[r²SCAN+rVV10] Si(100)-(2×1) with one Si–OH and one Si–H per dimer and all Si–OH sites along the same edge of the row, reaction O-H* + Hf(NEtMe)4 → O-Hf(NEtMe)3* + HNEtMe (Hf(NEtMe)4 = tetrakis(ethylmethylamido)hafnium), 1.18 nm² cell: length of the new Hf-O bond in the product = 1.98 Å
[r²SCAN+rVV10] amorphous Si2N2O (1.7 NH2/nm², 3.4 OH/nm², 3.4 NH/nm²), reaction O-H* + Hf(MeCp)2Me(OMe) → O-Hf(MeCp)2(OMe)* + CH4 (Hf(MeCp)2Me(OMe) = methoxo(methyl)bis(methylcyclopentadienyl)hafnium), 1.18 nm² cell (remark: its edge-sharing tetrahedra may be unusually reactive; one patch of a glass that a learned potential made; the slab has a lower form): length of the new Hf-O bond in the product = 2.02 Å